Simulation summary

3C-SiC (F-43m), Cl on C's site by DD-RSH-CAM -> zero-phonon line energy E_ZPL for capture of a hole by the defect with charge +2 1.48 eV, lattice relaxation energy for hole capture by the +2 charge state 0.12 eV, peak emission energy Eem for hole capture at charge +2 (if radiative) 1.36 eV, emission FWHM at 300 K for hole capture in charge state +2 0.18 eV
monoclinic hafnium zirconate (P2_1, no. 4), Ta dopant on a Hf site (Ta_{Hf}), alloy with an ordered atomic arrangement by r2SCAN with HSE06 band edges (remark: this method missed its lab check on levels) -> zero-phonon line energy E_ZPL for capture of a hole by the defect with charge 0 4.60 eV, lattice relaxation energy for hole capture by the 0 charge state 0.77 eV, average phonon energy for hole capture in charge state 0 76 meV, lower bound to the Huang-Rhys S factor for hole capture at a centre in charge state 0 10.1, classical activation barrier to radiationless hole capture at a centre of charge 0 4.75 eV, emission FWHM at 300 K for hole capture in charge state 0 0.60 eV
monoclinic zirconium(IV) oxide, Ag dopant on a Zr site (Ag_{Zr}) by HSE06 -> zero-phonon line energy E_ZPL for capture of a hole by the defect with charge -3 2.81 eV, lattice relaxation energy for hole capture by the -3 charge state 1.10 eV, average phonon energy for hole capture in charge state -3 57 meV, lower bound to the Huang-Rhys S factor for hole capture at a centre in charge state -3 19.2, classical activation barrier to radiationless hole capture at a centre of charge -3 0.67 eV, peak emission energy Eem for hole capture at charge -3 (if radiative) 1.71 eV